DFT results

Task: estimate the GGA-PBEsol result for IrCuZnAl [I-4m2, No. 119].
Answer: near-Fermi-level density of states (DOS, window half-width ≈ 0.2 eV) 0.307 states/eV per atom, average Fermi velocity 7.329 10⁵ m/s, G_VRH 63.66 GPa, VRH Young's modulus 171.6 GPa, single-crystal elastic constant C11 245.1 GPa and single-crystal elastic constant C12 136.8 GPa